Computed values

formula, symmetry, method, remark, E_form [eV/atom]
CsRbCa₂H₆, Fm3̄m, PET-OMat-S+D3(BJ) (machine-learned potential), -, -0.47
RbAgGaF6, C2, HSE06 hybrid DFT, doubtful: it includes the strain energy of another functional's geometry, -2.22
La₃Au₂Ag₃, P6̄2m, DFT (PBEsol), -, -0.48
Y3Ru2Ni, P4/mmm, HSE06 hybrid DFT, doubtful: it includes the strain energy of another functional's geometry, -0.46
HgZn2Se2Te, P3m1, BLYP+D3, doubtful: it includes the strain energy of another functional's geometry, -0.43
Zr₂NbVO₈F₂, Cm, DFT (PBEsol), -, -3.05
ZnSnBiSb, Cc, SG4, -, 0.08
Sr₅CaSn₁₀, Amm2, LAK, doubtful: it includes the strain energy of another functional's geometry, -0.45
V₅Al₃, I4̄m2, PET-OMAD-S (machine-learned potential), -, -0.13
Sc₅As₄Se, Immm, HSE06 hybrid DFT, doubtful: it includes the strain energy of another functional's geometry, -1.69
NiSiP₂, P3m1, r2SCAN meta-GGA, -, -0.28
Ti₄CuZn, P4/mmm, r2SCAN meta-GGA, -, -0.16
Ba₃W₂O₉, R3̄c, DFT-LDA, doubtful: it includes the strain energy of another functional's geometry, -3.02
RhAuCu₂, P4/mmm, DFT (PBEsol), -, 0.06
MoPt₃Cu₂, P4/mmm, r2SCAN+SOC, doubtful: it includes the strain energy of another functional's geometry, -0.24
BaPd₂SnSb, P2₁/m, DFT (PBEsol), -, -0.81
Ba₂SiS₄, Ama2, DFT (PBEsol), -, -1.63
Y₂ZnIn, P4/mmm, DFT-LDA, doubtful: it includes the strain energy of another functional's geometry, -0.49
Zr₂NbCN₂, I4/mmm, r2SCAN meta-GGA, -, -1.52
Al5P2AsSb2, R3m, r2SCAN meta-GGA, -, -0.45
Sc₃RhGaAl₂SnGe, Pm, AM05, doubtful: it includes the strain energy of another functional's geometry, -0.77
HfMn4As2, P42/mnm, r2SCAN meta-GGA, doubtful: it includes the strain energy of another functional's geometry, -0.18
VW3O8, Immm, WC, doubtful: it includes the strain energy of another functional's geometry, -2.18
LaCoPdSb₂, P4/nmm, DFT-LDA, doubtful: it includes the strain energy of another functional's geometry, -0.80